1. additional N atom in a-W36Si14N50, results from individual cells averaged: r2SCAN (remark: not checked against measurements; an unconverged hop may be higher; one hop may have a higher saddle; leaves out a cell with no converged saddle; exchange with the host's own atoms wasn't searched, and may be easier; a learned potential made the glass) ΔZPE of the permeation activation energy, from gas-phase N2 0.01 eV, quantum zero-point correction to the diffusion activation energy -0.02 eV
2. an extra Br atom in amorphous WSi2, mean over cells: r2SCAN (remark: not checked against measurements; leaves out a cell with no converged saddle; a learned potential made the glass) ΔZPE of the permeation activation energy, from gas-phase Br2 0.02 eV
3. additional O atom in a-Ru46W28N26, results from individual cells averaged: r2SCAN (remark: not checked against measurements; leaves out a cell with no converged saddle; a learned potential made the glass) zero-point correction to the activation energy of permeation (from triplet O2 gas) 0.03 eV